DFT results

- CaAg₆Sn₂ (#123): r²SCAN (ρλ)_max (worst transport axis) 18.1 ×10⁻¹⁶ Ω m²
- In₅I₆ (#12): r2SCAN+rVV10 (ρλ)_max (worst transport axis) 116 ×10⁻¹⁶ Ω m²
- TaRhGa (#194): r²SCAN (ρλ)_max (worst transport axis) 14.7 ×10⁻¹⁶ Ω m²
- Mn8Ge (Fmmm): r²SCAN (ρλ)_max (worst transport axis) 23.5 ×10⁻¹⁶ Ω m²
- CaSc₂Co₉ (#166): r²SCAN (ρλ)_max (worst transport axis) 17.8 ×10⁻¹⁶ Ω m², current spin polarization 62 %
- Ti₂NiGa₃ (#25): r²SCAN (ρλ)_max (worst transport axis) 52.4 ×10⁻¹⁶ Ω m²
- Mg₅In₅Ga₂ (#12): r²SCAN (ρλ)_max (worst transport axis) 13.5 ×10⁻¹⁶ Ω m²
- La₃Ni₈Ga (#160): r²SCAN (ρλ)_max (worst transport axis) 36.9 ×10⁻¹⁶ Ω m²
- Cu₅GaSe₆ (#42): r²SCAN (ρλ)_max (worst transport axis) 25.9 ×10⁻¹⁶ Ω m²
- SrAgZnSi₂ (#119): r²SCAN (ρλ)_max (worst transport axis) 21.2 ×10⁻¹⁶ Ω m²
- Hf₄N₅ (#87): r²SCAN (ρλ)_max (worst transport axis) 25.4 ×10⁻¹⁶ Ω m²
- Y4MgCu3 (Pmmm): r²SCAN (ρλ)_max (worst transport axis) 23.2 ×10⁻¹⁶ Ω m²